DFT results

[r2SCAN] TiN (Fm-3m), under a constant hydrostatic tension of 2 GPa, in tension along [111], other stresses relaxed, stress and strain counted from the hydrostatic state (remark: past the first instability in r2SCAN): distance between the Ti-N neighbours that the load stretches most (at 45% tensile strain) = 2.436 Å, distance between the Ti-N neighbours that the load stretches most (at 47.5% tensile strain) = 2.454 Å